DFT results

Formula	Symmetry	Case	Theory	G [GPa]	Elastic modulus (E) [GPa]
AgAu2O4	Cmmm	-	r²SCAN	15	41
Sc2O2(SeO3)	P-1	no spin	r2SCAN+rVV10	38.8	92.7
chromium vanadate-III	-	-	r2SCAN+U	63	159
Sc<sub>3</sub>ZrO	Cm	-	r²SCAN	49	124
ZrTiMn<sub>2</sub>Ge<sub>2</sub>	Amm2	-	r²SCAN	77	187
Ta<sub>2</sub>ReOs<sub>3</sub>Al<sub>2</sub>	Pn-3m	-	r²SCAN	139	358
yttrium oxycyanamide	Fmmm	-	r²SCAN	22	63
lithium astatide	F-43m	-	r2SCAN+rVV10	4	12
AgAsO<sub>3</sub>	C2/c	-	r²SCAN	11	31
MnSnO4	P21/c	-	r2SCAN+U	114	292
Sr<sub>2</sub>TiO<sub>3</sub>	Immm	-	r²SCAN	66	163
InSn<sub>3</sub>Sb	Imm2	-	r2SCAN+rVV10	24	61